rocksalt strontium monosulfide; DFT (PBEsol); shear modulus (VRH average): 34.66 GPa; Hill Young's modulus E$_H$: 85.47 GPa; elastic modulus C$_{11}$: 123.0 GPa; elastic modulus C$_{12}$: 18.56 GPa; elastic modulus C$_{44}$: 26.20 GPa
SrGaSnH [P3m1], -0.8% biaxial strain in the (0001) plane; DFT (PBEsol); shear modulus (VRH average): 34.67 GPa; Hill Young's modulus E$_H$: 83.44 GPa; elastic modulus C$_{11}$: 123.8 GPa; elastic modulus C$_{12}$: 33.14 GPa; elastic modulus C$_{13}$: 21.76 GPa